First-principles data

Task: estimate the r²SCAN result for Cl substituting for S paired with an interstitial H atom (Cl$_{\mathrm{S}}$–H$_{\mathrm{i}}$) in 2H-WS$_2$ in P6$_3$/mmc, no. 194 (2H phase, experimental lattice parameters, -1 charge state, Cs symmetry).
Answer: mean distance from H to 2 W neighbours (for the defect's H) 1.806 Å and net spin moment 1 μB